DFT results

compound  space group  system  theory  result  expt.
tetragonal Cs2InCl5  I4mm  neutral Cl vacancy (1-fold site), cell size N_atoms = 32  PBEsol  total magnetization of the cell 0.997 μB; maximum site-projected spin moment 0.315 μB  -
tetragonal Hf2Si  I4/mcm  -  r2SCAN  a-axis lattice constant 6.559 angstrom; unit-cell parameter c 5.169 angstrom; crystallographic density D_x 11.50 g/cm3; average nearest-neighbour interatomic distance 2.723 angstrom; shortest interatomic distance 2.584 angstrom  a = 6.48, c = 5.21 Å (tetragonal), density 11.7 g/cm³ (C16, X-ray density)